First-principles data

Calculations on the recoil ejection of Mg from the surface of initially clean MgO(100) in which O is replaced by 2 F, 5.7 per square nanometre (kick along the outward normal to Mg, 3 Mg-O and 2 Mg-F bonds to the surface, 2.27 Å below the highest atom, 1.41 nm² cell at 0 K, one trajectory at 13.92 eV recoil) with r2SCAN molecular dynamics yield a Mg rise (t = 5.19 fs) of 0.54 angstrom, a Mg rise (t = 10.67 fs) of 1.08 angstrom, a Mg rise (t = 15.71 fs) of 1.52 angstrom, a Mg rise (t = 22.75 fs) of 2.05 angstrom, a Mg rise (t = 31.33 fs) of 2.58 angstrom and a Mg rise (t = 39.81 fs) of 3.02 angstrom.